{"compound": "gas-phase reaction CoCp(CO)2 + Si(OH)(OSiH3)3 → Co(OH)(CO)2 + Si(OSiH3)3(cyclo[CHCHCHCHCH])", "system": "second reactant: a molecular model of a lone silanol; surface modeled: silica", "method": "r2SCAN-D4//ωB97X-D3(BJ)", "remark": "not checked against measurements; another of the model's groups binds in the highest saddle, which may lie too low", "activation enthalpy ΔH‡ at 298 K for the singlet pathway from isolated reactants [kJ mol⁻¹]": 265.0}
{"compound": "vapor-phase conversion of MoBr₄ into MoH(OH)Br₄ via H₂O oxidative addition", "method": "r2SCAN-D4//ωB97X-D3(BJ)", "remark": "the same calculation in ωB97M-V missed its lab check on activation energies", "enthalpy barrier at 298 K with respect to the free reactants on the triplet potential energy surface [kJ mol⁻¹]": 216.3}
{"compound": "gas-phase reaction Pt(CH₃O)₂F₄ + CH₃OH → Pt(CH₃O)₃F₃ + HF", "method": "PBE0-D3(BJ)//ωB97X-D3(BJ)", "remark": "the same calculation in ωB97M-V missed its lab check on activation energies; strong spin-orbit coupling is left out", "enthalpy barrier at 298 K with respect to the free reactants on the triplet potential energy surface [kJ mol⁻¹]": 61.3}
{"compound": "gas-phase reaction SiCl₄ + CH₃CH₂OH → SiCl₃OCH₂CH₃ + HCl", "method": "r2SCAN-D4//ωB97X-D3(BJ)", "remark": "the same calculation in ωB97M-V missed its lab check on activation energies; part of the path wasn't followed, so the barrier may be higher", "activation enthalpy ΔH‡ at 298 K for the singlet pathway from isolated reactants [kJ mol⁻¹]": 50.9}